With transition-state theory on HSE06-D3(BJ)//r²SCAN+rVV10 with a CCSD(T) cluster correction, we obtain for the etch step (*N)2SiF2 + HF(g) → (*N)SiF3 + *NH (HF breaking the Si-N back bond; once the site has reacted with 1 HF; the site also has a dative bond to *NH2) on F/NH-terminated β-Si3N4(0001) (6.0 F/nm², 6.0 NH/nm²) (1.50 nm² surface cell) (remark: r2SCAN+rVV10 missed its lab check on barriers) a log10(r/s⁻¹) for barrier crossing per vacant site from the gas at 1 Torr and 25 °C of -11.4, a log10(r/s⁻¹) for barrier crossing per vacant site from the gas at 1 Torr and 250 °C of -5.5 and a log10(r/s⁻¹) for barrier crossing per vacant site from the gas at 1 Torr and 600 °C of -2.3. With harmonic transition-state theory on rev-vdW-DF2, we obtain for the reaction Ru(CH3C(O)CC(CH3)O)(acac)* → Ru(acac)* + CH3C(O)CC(CH3)O* on Ru/Si-terminated CsCl-type RuSi(110) (acac: acetylacetonate) (remark: this method missed its lab check on barriers; the saddle has no imaginary mode on a rigid slab) a log10(kf/s⁻¹) at 200 °C of 2.5, a log10(kf/s⁻¹) at 300 °C of 4.5, a log10(kf/s⁻¹) at 400 °C of 5.9 and a log10 of the reverse rate constant in s⁻¹ at 300 °C, per site at unit coverages of 3.5. With HSE06-D3(BJ)//r²SCAN+rVV10, we obtain for the reaction Al* + F* + SiH4(g) → AlH* + SiH3F(g) at a top Al atom (originally bonded to 4 F and 2 O) on amorphous-phase AlOF (1.39 nm² cell of a rebuilt version of the surface) (remark: not checked against measurements; one site of one small amorphous model) a ΔE of ligand uptake of 0.79 eV. With transition-state theory on rev-vdW-DF2//r²SCAN+rVV10, we obtain for HfCl4 adsorbed on a full inhibitor layer of benzotriazole (bound by benzotriazole → C6H5N3*; 2.0 per nm²), less one molecule per cell, on W (110), bare (1.48 nm² supercell) (remark: not checked against measurements; with estimated vibrations) an Arrhenius activation energy of molecular desorption at 250 °C of 2.82 eV, a common logarithm of k_des in s⁻¹ for the molecularly adsorbed species leaving intact at 150 °C of -15.3, a common logarithm of k_des in s⁻¹ for the molecularly adsorbed species leaving intact at 250 °C of -8.8 and a common logarithm of k_des in s⁻¹ for the molecularly adsorbed species leaving intact at 350 °C of -4.5.